First-principles data

r²SCAN+rVV10//rev-vdW-DF2 gives the reaction Rh(cod)(Cp)* + O* → Rh(cyclo[CH2CH2CHCHCH2CHCHCH])(Cp)* + OH* on Rh(111) precovered with 7.6 O per nm² (1.57 nm² cell, cod: 1,5-cyclooctadiene) (remark: the same calculation in rev-vdW-DF2 missed its lab check on clean surfaces' barriers; the layer rearranges into a higher form than its reference, and a lower one may exist; the layer has a lower arrangement that the search missed; the search may have missed a lower arrangement of the layer; the slab's lower magnetic state isn't used) an activation barrier from the separately adsorbed reactants of 1.11 eV.

RPBE//rev-vdW-DF2 predicts that the surface reaction C5H5* + O* → cyclo[CCHCHCHCH]* + OH* over Ir(100) has an activation barrier from the separately adsorbed reactants of 1.15 eV.